Calculated properties

| Compound | Space group | System | Functional | Frequency of the lowest Γ-point optical mode (negative values denote imaginary frequencies) [1/cm] |
|---|---|---|---|---|
| silicon | C2/m, no. 12 | under 2 GPa pressure | GGA-PBEsol | 57.87 |